DFT results

hexagonal NbSSe [P6̄m2], -0.75% (0001) biaxial strain by GFN1-xTB (tight binding) → volume per atom 16.1 A^3/atom
zinc-blende SiGe [F-43m], -1.6% biaxial strain in the (001) plane by PET-MAD-S 1.6 (machine-learned potential) → volume per atom 21.0 A^3/atom